formula; system; method; remark; length of the shortest titanium–silicon bond [Å]; longest Ti–Si bond length [Å]; interatomic distance of the Ti-C bond (substrate to adsorbate) [Å]
bare TiSi₂ (001) substrate (C54 phase); "surface Ti atom (bonded to 8 Si, and to C of the adsorbate; 0.1 Å below the adsorbate-free surface's top heavy atom) beside reacted GaMe3 (split into C2H6Ga (on Si and Ti) and CH3 (on Si and Ti)), coverage 0.64 per nm²"; r²SCAN+rVV10; "the thin slab distorts; the surface is metastable, as it has a lower form; other products may be lower"; 2.54; 2.96; 2.70